Simulation summary

| Crystal | Space group | System | Functional | Remark | Result |
|---|---|---|---|---|---|
| monoclinic HfO2 | P21/c | C on O's site next to interstitial H, in its lowest form at each charge | DFT (r2SCAN) | not checked against measurements | minimum principal component of the elastic dipole tensor, charge state -1, Fermi level at the valence band maximum (positive for expansion) 5.2 eV; middle principal elastic dipole moment at charge -1, Fermi level at VBM (sign convention: positive expands the crystal) 8.1 eV; largest principal value of the elastic dipole tensor in charge state -1 with the Fermi level at the VBM (positive for lattice expansion) 12.1 eV |
| HfSiO4 (hafnium orthosilicate) | I4_1/amd | chlorine–vacancy defect pair (Cl_O–Va_O), at the lowest point of the migration energy curve | DFT (PBEsol) | a rival form or path lies close; not checked against measurements | minimum principal component of the elastic dipole tensor, charge state +3, Fermi level at the valence band maximum (positive for expansion) 4.5 eV; middle principal elastic dipole moment at charge +3, Fermi level at VBM (sign convention: positive expands the crystal) 15.2 eV; largest principal value of the elastic dipole tensor in charge state +3 with the Fermi level at the VBM (positive for lattice expansion) 20.9 eV |
| ZrSiO4 (zirconium orthosilicate) | I4_1/amd | interstitial arsenic atom, at the lowest point of the migration energy curve | DFT (PBEsol) | a rival form or path lies close; not checked against measurements | minimum principal component of the elastic dipole tensor, charge state -1, Fermi level at the valence band maximum (positive for expansion) 14.9 eV; middle principal elastic dipole moment at charge -1, Fermi level at VBM (sign convention: positive expands the crystal) 19.5 eV; largest principal value of the elastic dipole tensor in charge state -1 with the Fermi level at the VBM (positive for lattice expansion) 23.7 eV |
| theta-copper dialuminide | I4/mcm | aluminum-site silver | DFT (PBEsol) | not checked against measurements | lowest eigenvalue of the elastic dipole tensor (positive for lattice expansion) -1.7 eV; middle principal value of the elastic dipole tensor P_ij (positive = expands the crystal) 0.7 eV; largest principal value of the elastic dipole tensor (positive for lattice expansion) 2.9 eV |